Formula & Symmetry & Case & Functional & Remark & Result & observed \\
\hline
B4 magnesium monoxide & - & +2.4% strain applied along the [0001] axis & GW (G0W0 from PBE) & - & calculated band gap 5.73 eV & unstrained MgO (phase not stated): band gap 7.8 eV (bulk value, approximate) \\
GaYScN3 & C2/c & constrained to the ScInGaN3 lattice & optB88-vdW & - & calculated band gap 0.67 eV & - \\
ordered W0.5Mo0.5S1.5Te0.5 & P3m1 & biaxial ε∥ = -1.5%, (0001) plane & GW (G0W0 from LDA) & - & calculated smallest direct gap 1.375 eV & - \\
ordered HgSe0.8Te0.2 & Imm2 & - & PET-OMAD-S (machine-learned potential) & without LO-TO splitting & top optical phonon 172 cm⁻¹ & - \\
Al4Te2SeS & P3m1 & - & PBE+D3(BJ) & - & lowest optical phonon at the zone centre (negative if imaginary) 23.29 cm⁻¹ & - \\
TiHfBN & R3m & biaxial ε∥ = +0.5%, (0001) plane & PET-MAD-S 1.6 (machine-learned potential) & - & volume 11.7 Å³ per atom & - \\
barium metatitanate & Amm2 & biaxial ε∥ = -1%, (001) plane & PBE & - & longest distance from O to its first shell of neighbours 1.986 Å; strain normal to the (001) plane 0.532 % & - \\
nordenskiöldine (CaB2SnO6) & - & pressure: 3 GPa & PBE0@PBE & - & calculated smallest direct gap 7.093 eV & - \\